DFT results

* monoclinic HfO2 [P21/c], Ti_Hf-Lu_Hf associate, charge +1, spin 1, about C1 symmetry, nucleus: O with 3 Hf at 2.03 to 2.16 Å, 4.04 Å from the atom with the most spin: HSE06 isotropic ¹⁷O hyperfine coupling a -6.58 MHz, axial ¹⁷O hyperfine coupling b (A∥ = a + 2b) -5.95 MHz, quadrupole coupling eQVzz/h of ¹⁷O -1.52 MHz, field-gradient asymmetry η 0.73, net spin on the atom (in its Voronoi cell) 0.070 electrons, net s spin on the atom (in its PAW sphere) 0.002 electrons